Computed values

According to r2SCAN on HSE06 geometries, Si on the Hf site complexed with Y on the Hf site in HfO2 (hafnium(IV) oxide) (space group Pca2_1) (charge 0, spin 1/2, about C1 symmetry, nucleus: O with 2 Hf at 1.99 to 2.05 Å and 1 O at 2.19 Å, with the most spin) (remark: a lower, rearranged state exists; the electron may be partly the host's own) has a ¹⁷O NQCC of -9.34 MHz and an atomic spin population (Voronoi partitioning) of 0.564 electrons. At the TASK on r2SCAN+rVV10 geometries level, 2H-MoTe2 (P63/mmc) with a substitutional Sb_Te density of 5.4×10²⁰ cm⁻³ (2.08% of the Te sublattice) (bulk layered crystal, periodic array of neutral dopants, at the undoped r2SCAN+rVV10 lattice, no spin-orbit coupling) (remark: not checked against measurements) shows a shift of the lowest VBM sublevel (doped − undoped) of -0.369 eV, a spectral weight of the lowest sublevel of the split valence band edge of 9 %, an energy shift upon doping of the second-lowest component of the split valence band maximum of 0.079 eV and a spectral weight w of the second-lowest-lying state split from the VB edge of 90 %. According to DFT-r2SCAN, an O atom (bonded to 1 In and 2 Ga; to 2 In and 2 Ga without the defect; 3.47 Å from the defect) at interstitial H (charge -1; as a hydroxyl; nearest metals In at 2.4 Å, In at 2.5 Å, In at 2.5 Å, In at 2.9 Å and Ga at 3.2 Å) in amorphous In-Ga-O with In:Ga = 2:1 (remark: such values missed their lab check; a learned potential made the glass; it may ionize in a larger cell; metals trap two of the electrons, and in HSE06 such forms are almost never as stable as charge +1; includes a lasting rearrangement of the glass) has a ¹⁷O quadrupolar coupling constant C_Q of -4.22 MHz and an EFG asymmetry parameter η of 0.87. According to DFT-r2SCAN, an O atom (of a hydroxyl; neighbours Zn at 2.00 Å (which has 4 O), Ga at 2.14 Å (5 O), In at 2.46 Å (6 O); H at 0.970 Å; 0.97 Å from the defect) at interstitial H (charge -1; as a hydroxyl; nearest metals Zn at 2.7 Å, Ga at 2.7 Å, Ga at 2.9 Å, In at 2.9 Å and Ga at 3.2 Å) in amorphous indium gallium zinc oxide with an atomic ratio of In:Ga:Zn = 1:3:2 (remark: not checked against measurements; a learned potential made the glass; metals trap two of the electrons, and in HSE06 such forms are almost never as stable as charge +1; without the cell's charged background, about 0.2 eV higher per unit of positive charge; with the core hole its sign may differ) has an initial-state O 1s core-level binding energy shift relative to the O average in the defect-free film of 0.50 eV and an initial-state oxygen 1s core-electron binding energy minus that of the same atom without the defect of 0.49 eV. At the PBEsol on HSE06 geometries level, N on the P site complexed with H in an interstitial position in GaP (gallium monophosphide) (charge 0, spin 1/2, about C3v symmetry, nucleus: N with 1 H at 1.04 Å and 3 Ga at 2.03 Å, part of the defect, 3.16 Å from the atom with the most spin) shows an isotropic hyperfine parameter A_iso of ¹⁴N of 59.5 MHz, a dipolar hyperfine coupling T of ¹⁴N (A∥ = A_iso + 2T) of 3.45 MHz, a ¹⁴N NQCC of -0.01 MHz and an atomic spin population (Voronoi partitioning) of 0.071 electrons. At the r2SCAN+rVV10 level, the etch step (*Ge)2Ge(OH)2 + HF(g) → (*Ge)GeF(OH)2 + *GeH (HF breaking the Ge-Ge back bond; once the site has reacted with 1 H2O) on H-terminated Ge(100)-(2×1) (one H per dimer atom) (1.28 nm² cell) shows a vibrational zero-point correction to ΔE‡ with respect to the pre-reaction adsorption complex of -0.17 eV, a change in zero-point energy from the separated reactants to the transition state of -0.07 eV, a vibrational zero-point correction to ΔE_ads of the unreacted molecule of 0.09 eV and a ZPE(product) − ZPE(separated reactants) of 0.00 eV. According to B2GP-PLYP-D3(BJ)//ωB97X-D3(BJ), gaseous YCl2(OtBu) (name: (tert-butoxo)dichloroyttrium) (remark: not checked against measurements) has an ionisation energy (vertical) of 10.26 eV, an ionization energy (adiabatic) of 9.39 eV, a vertical electron affinity EA_v of 0.93 eV, an adiabatic EA of 1.08 eV and an anion vertical detachment energy of 1.30 eV. At the DFT-r2SCAN level, an In atom (bonded to 5 O; to 6 O without the defect; 3.20 Å from the defect) at interstitial H (charge +1; as a hydroxyl; nearest metals Ga at 2.5 Å, In at 2.5 Å, In at 2.6 Å, In at 2.6 Å and In at 3.1 Å) in amorphous In-Ga-O with In:Ga = 3:1 (remark: not checked against measurements; a learned potential made the glass; without the cell's charged background, about 0.2 eV higher per unit of positive charge; with the core hole its sign may differ) shows an initial-state In 1s core-level binding energy shift relative to the In average in the defect-free film of -0.24 eV and an initial-state indium 1s core-electron binding energy minus that of the same atom without the defect of -0.05 eV. At the LAK on r2SCAN geometries level, an In atom (bonded to 3 O; to 4 O without the defect; 1.88 Å from the defect) at an O vacancy holding one H (charge -1; as H on metal; the missing O was bonded to 2 In and 2 Zn; nearest metals Zn at 1.8 Å, In at 1.9 Å, In at 1.9 Å, Zn at 2.5 Å and Zn at 3.1 Å) in amorphous In-Ga-Zn oxide (In:Ga:Zn = 5:1:6) (remark: such values missed their lab check, which had only other elements; a learned potential made the glass; the structure isn't a minimum in HSE06; metals trap two of the electrons, and in HSE06 such forms are almost never as stable as charge +1; the sign means little, as η is near 1) shows a ¹¹⁵In nuclear quadrupole coupling constant (C_Q) of -70 MHz. At the r2SCAN-D4/SMD//B3LYP-D4 level, hydrolytic Si–O scission aided by NH3(aq) in the Si(CH3)2(OH)-OSi(OH)3 cluster representing a low-k SiCOH dielectric (3 further explicit waters, etchant at 1 mol/L, associative path) (remark: this method missed its lab check; in ωB97M-V/SMD it lies below a neighboring minimum, so is no barrier from that side) shows a relative Gibbs energy of TS1 (Si-O bond forming and H transfer, 25 °C, separated reactants taken as zero) of 52.9 kJ mol⁻¹. According to r2SCAN+rVV10, the band of the O-H stretch of weakly hydrogen-bonded OH bonded to Si (the lower in wavenumber of 2 such; one mode per cell) at the reacting site after the step O-Ru(C5H5)* + HCOOH → O-Ru(O2CH)* + CpH (earlier: RuCp2 binds at O-H and loses Cp as CpH) on α-cristobalite SiO2(101) surface with 4.9 single silanol groups per nm² (1.6 nm² cell) (remark: such values missed their lab check in r2SCAN+rVV10; the product may have lower forms) has a harmonic vibrational frequency of 3695 cm^-1 and a harmonic wavenumber after deuteration (H → D) of 2692 cm^-1. According to optB88-vdW//rev-vdW-DF2, the reaction AlH(acac)* → AlH* + acac* on Al-terminated NiAl(100) (acac: acetylacetonate) (remark: this method puts whole depositions too far uphill) has an energy of reaction with all species adsorbed separately of -0.17 eV.